Computed values

Within transition-state theory on optB88-vdW//r²SCAN+rVV10, the reaction [C6H6N]* + GaCl3 → Cl* + [C6H6N]GaCl2 at a full inhibitor layer of aniline (bound by aniline + OH* → C6H6N* + H2O; 4.2 per nm²) on a-HfO$_{2}$ with an OH site density of 6.7 sites/nm² (1.19 nm² cell, gas at 10 Pa) (remark: not checked against measurements; from a constrained structure, not a true saddle; one patch of a glass that a learned potential made; the top may be a constrained point on the way into the layer; with estimated vibrations) is found to have an Arrhenius activation energy referenced to the adsorbed state at 250 °C of 0.95 eV, a log10 of the first-order rate constant for reaction of the adsorbed species, in s⁻¹, at 250 °C of 4.0 and a lg of the reactive collision probability at the surface at 250 °C of -4.3. Within transition-state theory on rev-vdW-DF2//r²SCAN+rVV10, the reaction O-H* + HfCl4 → O-HfCl3* + HCl at a full inhibitor layer of (dimethylamino)trimethylsilane (bound by SiMe3(NMe2) + H* → SiC3H9* + C2H7N; 2.5 per nm²), less one molecule per cell, on α-cristobalite SiO$_{2}$(101) slab terminated by single silanols at a coverage of 4.9 nm⁻² (1.63 nm² cell, gas at 10 Pa) (remark: not checked against measurements; from a constrained structure, not a true saddle; with estimated vibrations) is found to have an Arrhenius activation energy referenced to the adsorbed state at 250 °C of 0.60 eV, a log10 of the first-order rate constant for reaction of the adsorbed species, in s⁻¹, at 250 °C of 7.4 and a lg of the reactive collision probability at the surface at 250 °C of -2.0. The reaction Co(CO)3(NO) → Co(CO)2(NO)* + CO* at a full inhibitor layer of aniline (bound by aniline → C6H6N* + ½ H2; 5.4 per nm²) on pristine Cu(111) (1.48 nm² cell, gas at 10 Pa) was studied in transition-state theory on optB88-vdW//r²SCAN+rVV10 (remark: not checked against measurements; a surface atom is drawn up, over an unknown barrier; an unconfirmed saddle; with estimated vibrations), where its Arrhenius activation energy referenced to the adsorbed state at 250 °C equals 2.10 eV, its log10 of the first-order rate constant for reaction of the adsorbed species, in s⁻¹, at 250 °C equals -7.7, its log10 k$_{r}$ (reverse reaction, k$_{r}$ in s⁻¹) at 250 °C equals 12.2 and its log10 of the forward rate per site in s⁻¹ at 250 °C, ignoring the reverse reaction equals -17.6. The reaction Ru(EtCp)* + H2 → RuH(EtCp)* + H* (with that H on an atom that held the fragment) on TiN(111), with a full layer of O in the places of the next N, and H on one O in three, carrying the product of O-H* + Ru(EtCp)2 → O-Ru(EtCp)* + EtCpH (0.93 nm² cell, gas at 10 Pa) was studied in transition-state theory on optB88-vdW//r²SCAN+rVV10 (remark: not checked against measurements; the precursor's own reaction is doubtful; the reference surface relaxed to a lower form), where its Arrhenius activation energy referenced to the adsorbed state at 250 °C equals 0.60 eV, its log10 of the first-order rate constant for reaction of the adsorbed species, in s⁻¹, at 250 °C equals 5.3 and its log10 of the forward rate per site in s⁻¹ at 250 °C, ignoring the reverse reaction equals -2.2. Within transition-state theory on optB88-vdW//r²SCAN+rVV10, the reaction Ru(EtCp)2 → C14H17Ru* + H* (by C-H scission; Ru(EtCp)2 = bis(ethylcyclopentadienyl)ruthenium) at a full inhibitor layer of (dimethylamino)dimethyl(octyl)silane (bound by SiMe2(nOct)(NMe2) → SiC12H28N* + ½ H2; 1.9 per nm²) on pristine Ru(0001) (1.57 nm² cell, gas at 10 Pa) (remark: not checked against measurements; with estimated vibrations) is found to have an Arrhenius activation energy referenced to the adsorbed state at 250 °C of 1.19 eV, a log10 of the first-order rate constant for reaction of the adsorbed species, in s⁻¹, at 250 °C of 1.4, a log10 k$_{r}$ (reverse reaction, k$_{r}$ in s⁻¹) at 250 °C of 7.0 and a lg of the reactive collision probability at the surface at 250 °C of -3.8. The reaction C2H5S* + H2O → EtSH + OH* at a full inhibitor layer of ethanethiol (bound by EtSH → C2H5S* + ½ H2; 6.1 per nm²) on pristine W(110) (1.48 nm² cell, gas at 10 Pa) was studied in transition-state theory on r²SCAN+rVV10 (remark: this method missed its lab check on layers' densities and losses), where its Arrhenius activation energy referenced to the adsorbed state at 250 °C equals 0.27 eV, its base-10 logarithm of the Arrhenius A factor for reaction from the adsorbed precursor state in s⁻¹ at 250 °C equals 8.2, its log10 of the first-order rate constant for reaction of the adsorbed species, in s⁻¹, at 250 °C equals 5.6, its log10 k$_{r}$ (reverse reaction, k$_{r}$ in s⁻¹) at 250 °C equals 11.8, its k$_{B}$ T² d ln k$_{des}$/dT for the gaseous product at 250 °C equals 1.29 eV and its lg(A/s⁻¹), desorption of the gaseous product, T = 250 °C equals 18.4. The reaction [C8H18O3P]* + Mo(CO)6 → [C8H18O3P]Mo(CO)5* + CO at a full inhibitor layer of octylphosphonic acid (bound by OctPO3H2 + NH2* → PC8H18O3* + NH3; 4.3 per nm²) on amorphous Si$_{3}$N$_{4}$ surface with 4.3 NH$_{2}$ nm⁻² and 4.3 NH nm⁻² (1.16 nm² cell, gas at 10 Pa) was studied in transition-state theory on ωB97M-V//r²SCAN+rVV10 (remark: not checked against measurements; from a constrained structure, not a true saddle; its edge-sharing tetrahedra may be unusually reactive; one patch of a glass that a learned potential made; the slab has a lower form; with estimated vibrations), where its Arrhenius activation energy referenced to the adsorbed state at 250 °C equals 4.31 eV, its log10 of the first-order rate constant for reaction of the adsorbed species, in s⁻¹, at 250 °C equals -29.3 and its lg of the reactive collision probability at the surface at 250 °C equals -41.6.